Formula & Space group & Case & Functional & Debye temperature derived from elastic moduli [K] \\
\hline
AgAuCu₂Sn₂ & I4mm & 1 + 1 superlattice & MACE-MPA-0 (machine-learned potential) & 168.4 \\